First-principles data

r²SCAN+rVV10 predicts that Ca2 Cd1 Hg1 S4 (space group R-3m) has a V/N of 21.6 Å3/atom.